Compound & Space group & System & Theory & Remark & Result \\
\hline
Mg2Ag4SnGeSe8 & C2 & - & HSE06 & - & strong optical absorption onset E$_{onset}$ at 10 μm⁻¹ 2.415 eV; reflectivity at 589 nm 24.27 %; 589 nm refractive index 2.911; extinction coefficient at 589 nm 0.283; 193 nm refractive index 2.470; extinction coefficient at 193 nm 1.341 \\
MoAl4 & Cm & Pt substituting for Al (site 4 of 7), 1 in 24 & PBEsol & - & DOS near E$_F$ (about ±0.4 eV) 0.421 states/eV per atom \\
AgPt$_2$Sc$_4$Zn & R$\bar{3}$m, #166 & - & optB88-vdW & - & DOS near E$_F$ (about ±0.4 eV) 0.706 states/eV per atom \\
Co$_2$Ni(001) slab & I4$_1$/amd, #141 & 5.2 Å thick film & HSE06 & doubtful & net magnetization 1.54 μB per atom \\
CrPd$_8$(100) slab & I4/mmm, #139 & 4.1 Å thick film & r²SCAN & not the ground state; doubtful & work function φ 4.52 eV \\
AgAuZr$_6$(100) slab & I4/mmm, #139 & 9.0 Å thick film & HSE06 & - & computed E$_{gap}$ 0.00 eV \\
As$_2$CuIn$_3$Te$_2$ & P$\bar{4}$m2, #115 & Mn$_{\mathrm{Cu}}$ center, 1/4 substitution & r2SCAN+rVV10 & doubtful: the moment doesn't fit the electron count, so bands are partly filled on this k-mesh & total spin moment m$_s$ of the cell 4.75 μ_B; maximum site-projected spin moment 4.420 μ_B \\
Ga2TeSe4 & C2/m & - & HSE06+D3(BJ) & - & hole effective mass (harmonic mean over directions) 0.455 m_e; polycrystalline shear modulus in the Voigt-Reuss-Hill approximation 19.67 GPa; VRH Young's modulus 47.70 GPa; highest Γ-point phonon frequency of the simulation cell 313.2 cm⁻¹; ν$_{VRH}$ 0.213 \\
GaPdSrZn & R3m, #160 & V$_{\mathrm{Pd}}^{0}$ center, periodic cell with 32 atoms & WC & - & DOS near E$_F$ (about ±0.4 eV) 0.493 states/eV per atom \\
Al$_5$Co$_4$Ir(010) slab & Cmmm, #65 & 10.1 Å thick film & r²SCAN & - & γ$_{surf}$ 2.45 J/m2 \\
V4W5 & I4/mmm & (110) surface, 13.0 Å film & PBEsol & - & work function φ 4.90 eV \\
AlCuFe(100) slab & P4/nmm, #129 & 7.3 Å thick film & HSE06 & - & computed E$_{gap}$ 0.00 eV \\